crystal & space group & system & functional & result \\
\hline
DyMoB4 & Pbam, #55 & - & r2SCAN+rVV10 & ΔHf -0.71 eV atom⁻¹ \\
Sr4Hf3GeO12 & P-1, #2 & neutral vacancy on the hafnium sublattice, Hf-rich & r2SCAN & energy of formation 15.25 eV \\